Calculated properties

## NbCrLiO4 (space group Imma)
revPBE results
DOS within ~0.4 eV of EF: 0.292 states/eV per atom
spin polarization around the Fermi energy: -9.15 %
maximum atom-resolved spin moment: 2.676 Bohr magnetons